Simulation summary

Task: estimate the r2SCAN result for orthorhombic cadmium hydroxyfluoride (Cd(OH)F) (P212121).
Answer: electron effective mass along [001] 0.37 m_e, conduction-band effective mass along b 0.40 m_e and electron effective mass along the a axis 0.42 m_e

Q: What does r2SCAN give for Li2ScNpSe4 (P2/m)?
A: The conduction-band effective mass along b is 0.31 m_e, the m_e* (4° from c*) is 0.54 m_e and the effective mass m_n* for electrons 4° away from the a axis is 0.91 m_e.